First-principles data

[r²SCAN] HfTiN (hafnium titanium nitride) (Pmn2_1), +1.6% uniaxial strain along [010], other dimensions held: DOS near EF (about ±0.2 eV) = 0.434 states/eV per atom, strain energy Es = 3.133 meV atom⁻¹, σ (uniaxial, tension positive) = 4.499 GPa
[GGA-PBEsol] zinc-blende CdTe (F-43m): bulk modulus = 41 GPa [observed: bulk modulus = 42.1 GPa]
[SevenNet-l3i5 (machine-learned potential)] RbTeSeO6 (Imma): bulk modulus = 102 GPa
[WC] bcc Fe (Im-3m): magnetic moment per atom = 2.16 μB per atom [observed: saturation moment per atom = 2.2 μB (bcc, 0 K)]
[GGA-PBE] FePtNi2 intermetallic (R-3m): unit-cell parameter a = 2.642 angstrom, lattice constant c = 25.04 angstrom, ρ = 12.12 g/cm³, mean NN distance = 2.520 angstrom
[r²SCAN] Ti4Si3Ge (P2/m), +1% biaxial strain in the (100) plane: maximum first-shell Si–neighbour separation r_max = 3.000 angstrom, out-of-plane strain normal to (100) = -1.076 %
[PET-OMat-S (machine-learned potential)] In4GaAl3N8 (indium gallium aluminum nitride) (Cm), +1% biaxial strain in the (001) plane: atomic volume = 13.5 Å³/atom
[rev-vdW-DF2] VPtSSe3 (P3m1): magnetic moment per atom = 0.20 μB per atom
[GGA-PBE] TaNbP2 (tantalum niobium phosphide) (Imm2): atomic volume = 15.9 Å³/atom
[r²SCAN] HfTiO4 (P-4m2): theoretical Eg^dir = 2.814 eV
[GGA-PBE] ZrTiCo2Si4 (zirconium titanium cobalt silicide) (Pm), +1% biaxial strain in the (100) plane: theoretical E_gap = 0.00 eV
[GGA-PBEsol] InGaAl2P4 (indium gallium aluminum phosphide) (P3m1), +1.5% biaxial strain in the (0001) plane: theoretical E_gap = 0.91 eV
[GGA-PBEsol] SnGe2Si5 (P3m1), at 2 GPa: atomic volume = 21.7 Å³/atom
[SevenNet-l3i5 (machine-learned potential)] Sr2ZrHfO6 (strontium zirconium hafnium oxide) (P4/mmm): formation energy = -3.28 eV per atom
[PET-OMat-S (machine-learned potential)] GeSi4C5 (Cm), at 12 GPa: atomic volume = 10.2 Å³/atom
[GGA-PBEsol] Ga6AsN5 (P31m), +1.2% biaxial strain in the (0001) plane: atomic volume = 13.1 Å³/atom
[GGA-PBEsol] GaBO2S (Ima2): ρ = 3.598 g/cm³, mean NN distance = 1.668 angstrom, unit-cell parameter a = 4.783 angstrom, b-axis lattice constant = 9.015 angstrom, lattice constant c = 6.191 angstrom, mean distance between the sulfur site and the 2 closest atoms = 2.327 angstrom
[PET-OMAD-S (machine-learned potential)] Hg3SeTe2 (P3m1), on the lattice of Cd3SeTe2: bulk modulus = 46 GPa
[PBE+D3(BJ)] Mo4S7Se (Pm), -4.5% biaxial strain in the (001) plane: strain energy Es = 66.74 meV atom⁻¹, mean biaxial stress (tension positive) = -14.44 GPa
[GGA-PBE] MgScAlO4 (magnesium scandium aluminum oxide) (R3m): atomic volume = 11.0 Å³/atom
[GGA-PBE] LuTiO2S (P4/mmm): atomic volume = 14.4 Å³/atom
[MACE-MPA-0 (machine-learned potential)] Fe5Co4Ni intermetallic (P4/mmm) (remark: without LO-TO splitting): top zone-centre optical mode = 259 cm-1
[r²SCAN] NaLa4CoO8 (sodium lanthanum cobalt oxide) (Cmmm): magnetic moment per atom = 0.00 μB per atom
[PET-MAD-S 1.6 (machine-learned potential)] YInN2 (yttrium indium nitride) (P4/mmm), +2% uniaxial strain along [110]: atomic volume = 13.9 Å³/atom
[GGA-PBEsol] Rb4GaVF12 (P-3m1), +3% uniaxial strain along [0001], other dimensions held: lowest optical-branch frequency at the BZ center (negative for an imaginary mode) = 22.24 cm-1, average ε∞ = 2.208
[PET-OMat-S (machine-learned potential)] GaSc3N4 (gallium scandium nitride) (I4/mmm): atomic volume = 11.2 Å³/atom
[r²SCAN] Cd4ZnHgTe6 (Pm), +0.75% uniaxial strain along [010]: maximum first-shell Te–neighbour separation r_max = 2.868 angstrom, mean transverse normal strain = -0.242 %
[DFT-LDA] Cd2AsI (R3m): lowest optical-branch frequency at the BZ center (negative for an imaginary mode) = 28.72 cm-1
[PBEsol+U] SrLa intermetallic (Cmmm), on the lattice of SrEu: theoretical E_gap = 0.00 eV
[GGA-PBE] Co3PtNi4Si4 (cobalt platinum nickel silicide) (Pm), +1.2% shear strain between [010] and [100]: strain energy Es = 0.521 meV atom⁻¹, shearing stress = 1.228 GPa
[PBE+D3(BJ)] cadmium iodide, two-dimensional structure: conduction band minimum below the vacuum level = 3.55 eV
[HSE06@PBE] W2MoO9 (tungsten molybdenum oxide) (P-3m1), -1.6% uniaxial strain along [0001]: theoretical Eg^dir = 2.155 eV